crystal  symmetry  method  result
Cd4ScLi3  P4/mmm  DFT (r2SCAN)  absorption cross section per unit volume of a small sphere in water from 400 to 700 nm 18 μm²/μm³; absorption cross section per unit volume of a small sphere in water from 700 to 1350 nm 4.3 μm²/μm³
URb2Po3  C2/m  r2SCAN+rVV10  calculated smallest valence-to-conduction band separation at the same k-point 0.41 eV; calculated band-gap energy (incl. SOC) 0.31 eV
AlIn2Mg6  C2/c  DFT (r2SCAN)  mean Bader effective charge QB of Mg 1.27 e; mean Bader effective charge QB of In -2.37 e; mean Bader effective charge QB of Al -2.88 e
NiAuZn3  P21/m  DFT (r2SCAN)  interband contribution to ε2 at 0.5 eV 77; interband contribution to ε2 at 0.75 eV 42; interband contribution to ε2 at 1 eV 33; interband contribution to ε2 at 1.25 eV 26; interband contribution to ε2 at 1.5 eV 22; interband contribution to ε2 at 2 eV 18
Pd3Cu4Au2  C2/m  DFT (r2SCAN)  resistivity × MFP, worst axis 16.2 ×10⁻¹⁶ Ω m²
Ge2SiF8  C2/m  r2SCAN+rVV10  F 2p orbital occupancy per atom 5.6; mean energy of the filled fluorine 2p states measured from the valence band edge -3.80 eV
TeSe2  P21  r2SCAN+rVV10  K0 17 GPa
LaCu4  I4/mmm  DFT (r2SCAN)  hyperbolic window width 0.00 eV; mean ε2 over 800–2500 nm (interband only, no Drude term) 39